Crystal & System & Theory & Remark & Result \\
\hline
low-density amorphous InGaZnO$_4$ (5.53 g/cm³) & O atom (neighbours Ga at 1.83 Å (which has 4 O), Ga at 1.90 Å (5 O), Zn at 1.97 Å (4 O)), undefected host, quenched structure no. 4, broadening width 1 eV, energies corrected to reproduce the experimental peak in ZnO & r²SCAN with half a core hole & such values missed their lab check; a learned potential made the glass & oxygen K-edge photoabsorption onset (defined by σ reaching 0.25 Mb) 532.99 eV; center of gravity of the O K-edge absorption from 528 to 548 eV 539.13 eV; E$_{peak}$ (O K-edge XAS, peak 1 of 3) 535.6 eV; position of the 2nd of 3 oxygen K-edge absorption peaks 538.1 eV; position of the 3rd of 3 oxygen K-edge X-ray absorption peaks 541.4 eV \\
amorphous In-Ga-Zn oxide (In:Ga:Zn = 1:1:4) & O atom (neighbours Ga at 1.86 Å (which has 4 O), Zn at 1.94 Å (4 O), In at 2.21 Å (5 O); 2.61 Å from the defect) at an O vacancy (charge +2; the missing O was bonded to 2 In and 2 Zn; nearest metals Zn at 2.4 Å, In at 2.4 Å, In at 2.4 Å, Zn at 2.9 Å and Zn at 3.4 Å), 1 eV broadening, energy scale calibrated to ZnO's measured peak & LAK with a full core hole on r²SCAN geometries & such values missed their lab check; a learned potential made the glass & oxygen K-edge photoabsorption onset (defined by σ reaching 0.25 Mb) 531.86 eV; center of gravity of the O K-edge absorption from 528 to 548 eV 538.05 eV; E$_{peak}$ (O K-edge XAS, peak 1 of 2) 534.7 eV; position of the 2nd of 2 oxygen K-edge absorption peaks 544.6 eV \\
amorphous InGaZnO_x (In/Ga/Zn molar ratio 5/1/6) & mean spectrum of 32 random O atoms, without defects, with a broadening of 1 eV, energy calibration based on the measured peak position of ZnO & LAK with a full core hole on r²SCAN geometries & such values missed their lab check; a learned potential made the glass & oxygen K-edge photoabsorption onset (defined by σ reaching 0.25 Mb) 531.60 eV; center of gravity of the O K-edge absorption from 528 to 548 eV 538.38 eV; oxygen K-shell absorption peak energy E$_p$ (only peak) 534.1 eV \\
amorphous In-Ga-Zn oxide (In:Ga:Zn = 1:3:6) & O atom (neighbours Ga at 1.88 Å (which has 4 O), Zn at 1.93 Å (4 O), Zn at 1.96 Å (4 O)), defect-free, quenched sample 3, 1 eV broadening, energy scale calibrated to ZnO's measured peak & LAK with a full core hole on r²SCAN geometries & such values missed their lab check; a learned potential made the glass & oxygen K-edge photoabsorption onset (defined by σ reaching 0.25 Mb) 532.32 eV; center of gravity of the O K-edge absorption from 528 to 548 eV 538.23 eV; oxygen K-shell absorption peak energy E$_p$ (only peak) 535.2 eV \\
amorphous oxide of In and Ga in the atomic ratio 3:1 & O atom (neighbours Ga at 1.88 Å (which has 4 O), In at 2.06 Å (6 O), In at 2.10 Å (5 O)), undefected host, quenched structure no. 4, broadening width 1 eV, energies corrected to reproduce the experimental peak in ZnO & LAK with a full core hole on r²SCAN geometries & such values missed their lab check; a learned potential made the glass & oxygen K-edge photoabsorption onset (defined by σ reaching 0.25 Mb) 531.92 eV; center of gravity of the O K-edge absorption from 528 to 548 eV 538.49 eV; E$_{peak}$ (O K-edge XAS, peak 1 of 2) 533.8 eV; position of the 2nd of 2 oxygen K-edge absorption peaks 537.1 eV \\
amorphous In-Ga-Zn oxide (In:Ga:Zn = 4:1:1) & O atom (neighbours Ga at 1.87 Å (which has 5 O), In at 2.10 Å (6 O), In at 2.10 Å (5 O); 2.39 Å from the defect) at an O vacancy (charge +2; the missing O was bonded to 3 In and 1 Zn; nearest metals In at 2.4 Å, In at 2.4 Å, In at 2.5 Å, Zn at 2.5 Å and Zn at 3.2 Å), 1 eV broadening, energy scale calibrated to ZnO's measured peak & r²SCAN with half a core hole & such values missed their lab check; a learned potential made the glass & oxygen K-edge photoabsorption onset (defined by σ reaching 0.25 Mb) 531.95 eV; center of gravity of the O K-edge absorption from 528 to 548 eV 538.89 eV; E$_{peak}$ (O K-edge XAS, peak 1 of 4) 534.3 eV; position of the 2nd of 4 oxygen K-edge absorption peaks 536.3 eV; position of the 3rd of 4 oxygen K-edge X-ray absorption peaks 539.1 eV; location of the 4th of 4 maxima in the O K-edge absorption cross-section 546.3 eV \\
amorphous InGaZnO_x (In/Ga/Zn molar ratio 1/3/2) & O atom (neighbours Ga at 1.84 Å (which has 4 O), Ga at 1.85 Å (4 O), Zn at 1.97 Å (4 O)), undefected host, quenched structure no. 2, broadening width 1 eV, energies corrected to reproduce the experimental peak in ZnO & LAK with a full core hole on r²SCAN geometries & such values missed their lab check; a learned potential made the glass & oxygen K-edge photoabsorption onset (defined by σ reaching 0.25 Mb) 532.80 eV; center of gravity of the O K-edge absorption from 528 to 548 eV 538.29 eV; E$_{peak}$ (O K-edge XAS, peak 1 of 2) 535.7 eV; position of the 2nd of 2 oxygen K-edge absorption peaks 538.2 eV \\
amorphous InGaZnO_x (In/Ga/Zn molar ratio 1/1/2) & O atom (of a hydroxyl; neighbours Zn at 2.01 Å (which has 4 O), Zn at 2.08 Å (5 O), In at 2.36 Å (6 O); H at 0.970 Å; 0.97 Å from the defect) at interstitial H (charge +1; as a hydroxyl; nearest metals Zn at 2.4 Å, Zn at 2.6 Å, Zn at 2.9 Å, In at 2.9 Å and In at 3.4 Å), smeared by 1 eV, energy axis anchored to the peak position measured for ZnO & r²SCAN with half a core hole & such values missed their lab check; a learned potential made the glass & oxygen K-edge photoabsorption onset (defined by σ reaching 0.25 Mb) 533.60 eV; center of gravity of the O K-edge absorption from 528 to 548 eV 539.98 eV; E$_{peak}$ (O K-edge XAS, peak 1 of 4) 536.5 eV; position of the 2nd of 4 oxygen K-edge absorption peaks 539.6 eV; position of the 3rd of 4 oxygen K-edge X-ray absorption peaks 542.8 eV; location of the 4th of 4 maxima in the O K-edge absorption cross-section 546.7 eV \\
amorphous In-Ga-Zn oxide (In:Ga:Zn = 2:1:1) & O atom (neighbours Ga at 1.86 Å (which has 5 O), Zn at 1.87 Å (4 O), In at 2.05 Å (5 O); 2.51 Å from the defect) at an O vacancy (charge +2; the missing O was bonded to 2 In and 2 Zn; nearest metals Zn at 2.2 Å, Zn at 2.4 Å, In at 2.5 Å, In at 2.7 Å and Ga at 2.9 Å), 1 eV broadening, energy scale calibrated to ZnO's measured peak & r²SCAN with a full core hole & such values missed their lab check; a learned potential made the glass; includes a lasting rearrangement of the glass & oxygen K-edge photoabsorption onset (defined by σ reaching 0.25 Mb) 531.55 eV; center of gravity of the O K-edge absorption from 528 to 548 eV 539.03 eV; E$_{peak}$ (O K-edge XAS, peak 1 of 5) 533.4 eV; position of the 2nd of 5 oxygen K-edge absorption peaks 535.5 eV; position of the 3rd of 5 oxygen K-edge X-ray absorption peaks 538.1 eV; location of the 4th of 5 maxima in the O K-edge absorption cross-section 541.8 eV \\
amorphous In-Ga-Zn oxide (In:Ga:Zn = 1:2:1) & O atom (neighbours Ga at 1.80 Å (which has 4 O), Ga at 1.87 Å (4 O), Ga at 1.91 Å (5 O)), defect-free, quenched sample 1, 1 eV broadening, energy scale calibrated to ZnO's measured peak & r²SCAN with a full core hole & such values missed their lab check; a learned potential made the glass & oxygen K-edge photoabsorption onset (defined by σ reaching 0.25 Mb) 533.23 eV; center of gravity of the O K-edge absorption from 528 to 548 eV 539.07 eV; E$_{peak}$ (O K-edge XAS, peak 1 of 2) 535.4 eV; position of the 2nd of 2 oxygen K-edge absorption peaks 539.7 eV \\
amorphous In2O3 & hydroxyl's O at interstitial H (charge +1) & LAK with a full core hole on r²SCAN geometries & such values missed their lab check; a learned potential made the glass; some sites aren't minima in HSE06; some sites include a lasting rearrangement of the glass & onset energy E$_{onset}$ of the O K absorption edge at 0.25 Mb (average of 16 site values, 1 eV broadening, calibrated against the measured ZnO peak) 533.22 eV; onset energy E$_{onset}$ of the O K absorption edge at 0.25 Mb (smallest of 16 site values, 1 eV broadening, calibrated against the measured ZnO peak) 532.63 eV; onset energy E$_{onset}$ of the O K absorption edge at 0.25 Mb (largest of 16 site values, 1 eV broadening, calibrated against the measured ZnO peak) 533.69 eV; spread (1 s.d.) of the X-ray absorption onset at the oxygen K edge among 16 sites 0.32 eV; arithmetic mean of the oxygen K-edge onsets of the 4 sites whose bonding environment is 2 In (defined at 0.25 Mb, 1 eV spectral broadening, energy axis calibrated with the measured ZnO peak) 532.85 eV; arithmetic mean of the oxygen K-edge onsets of the 11 sites whose bonding environment is 3 In (defined at 0.25 Mb, 1 eV spectral broadening, energy axis calibrated with the measured ZnO peak) 533.32 eV \\
amorphous InGaZnO_x (In/Ga/Zn molar ratio 5/1/3) & O atom (of a hydroxyl; neighbours In at 2.19 Å (which has 6 O), In at 2.21 Å (6 O), In at 2.44 Å (6 O); H at 0.966 Å; 0.97 Å from the defect) at interstitial H (charge +1; as a hydroxyl; nearest metals Zn at 2.3 Å, In at 2.6 Å, In at 2.7 Å, In at 2.7 Å and Zn at 3.0 Å), smeared by 1 eV, energy axis anchored to the peak position measured for ZnO & r²SCAN with a full core hole & such values missed their lab check; a learned potential made the glass & oxygen K-edge photoabsorption onset (defined by σ reaching 0.25 Mb) 532.93 eV; center of gravity of the O K-edge absorption from 528 to 548 eV 539.55 eV; E$_{peak}$ (O K-edge XAS, peak 1 of 3) 534.8 eV; position of the 2nd of 3 oxygen K-edge absorption peaks 541.0 eV; position of the 3rd of 3 oxygen K-edge X-ray absorption peaks 546.8 eV \\
amorphous oxide of In and Ga in the atomic ratio 1:1 & O atom (neighbours Ga at 1.87 Å (which has 4 O), Ga at 1.89 Å (5 O), In at 2.02 Å (5 O)), undefected host, quenched structure no. 3, broadening width 1 eV, energies corrected to reproduce the experimental peak in ZnO & r²SCAN with a full core hole & such values missed their lab check; a learned potential made the glass & oxygen K-edge photoabsorption onset (defined by σ reaching 0.25 Mb) 532.12 eV; center of gravity of the O K-edge absorption from 528 to 548 eV 538.85 eV; E$_{peak}$ (O K-edge XAS, peak 1 of 3) 534.5 eV; position of the 2nd of 3 oxygen K-edge absorption peaks 537.0 eV; position of the 3rd of 3 oxygen K-edge X-ray absorption peaks 539.9 eV \\
amorphous In-Ga-Zn oxide (In:Ga:Zn = 4:2:3) & O atom (neighbours Zn at 2.02 Å (which has 4 O), In at 2.04 Å (5 O), Zn at 2.11 Å (5 O), In at 2.12 Å (6 O)), defect-free, quenched sample 1, 1 eV broadening, energy scale calibrated to ZnO's measured peak & r²SCAN with a full core hole & such values missed their lab check; a learned potential made the glass & oxygen K-edge photoabsorption onset (defined by σ reaching 0.25 Mb) 531.51 eV; center of gravity of the O K-edge absorption from 528 to 548 eV 538.72 eV; E$_{peak}$ (O K-edge XAS, peak 1 of 5) 533.4 eV; position of the 2nd of 5 oxygen K-edge absorption peaks 535.8 eV; position of the 3rd of 5 oxygen K-edge X-ray absorption peaks 538.6 eV; location of the 4th of 5 maxima in the O K-edge absorption cross-section 540.3 eV \\
amorphous InGaZnO_x (In/Ga/Zn molar ratio 3/1/1) & random O atom, in the absence of defects & LAK with a full core hole on r²SCAN geometries & such values missed their lab check; a learned potential made the glass & onset energy E$_{onset}$ of the O K absorption edge at 0.25 Mb (average of 32 site values, 1 eV broadening, calibrated against the measured ZnO peak) 531.78 eV; onset energy E$_{onset}$ of the O K absorption edge at 0.25 Mb (smallest of 32 site values, 1 eV broadening, calibrated against the measured ZnO peak) 530.61 eV; onset energy E$_{onset}$ of the O K absorption edge at 0.25 Mb (largest of 32 site values, 1 eV broadening, calibrated against the measured ZnO peak) 532.82 eV; spread (1 s.d.) of the X-ray absorption onset at the oxygen K edge among 32 sites 0.48 eV; mean O K-edge absorption threshold energy over the 8 sites coordinated to 2 In and 1 Ga (defined at 0.25 Mb, 1 eV broadening, energy axis calibrated on the measured ZnO peak) 531.92 eV; mean O K-edge NEXAFS onset of the 3 sites having 2 In, 1 Ga and 1 Zn as bonded neighbours (threshold of 0.25 Mb, spectra broadened by 1 eV and calibrated to the experimental peak of ZnO) 532.25 eV \\